Computed values

Ba2TeCl3 (space group I4/mmm) was studied in r2SCAN, where its formation energy from the elements equals -2.53 eV atom⁻¹.